At the PET-OMat-S+D3(BJ) (machine-learned potential) level, a neutral Si vacancy (site 3 of 3) in Ge3Si3N8 [Pm] (28-atom cell, from the pure elements) shows a defect formation energy of 11.4 eV. At the PW91 level, a sheet of C shows a work function Φ of 4.3 eV.